DFT results

| compound | case | functional | remark | log D0 (base 10, D0 in cm²/s) from the Arrhenius relation D = D0 exp(-Ea/kT), q = +1, 100 to 400 °C |
|---|---|---|---|---|
| H_i in low-density a-InGaZnO₄ (ρ = 5.53 g/cm³) | S8 (168-atom structural model) | HSE06 + transition-state theory with r²SCAN prefactors | a learned potential made the glass; the activation energy is too high, to judge by measurements | -1.2 |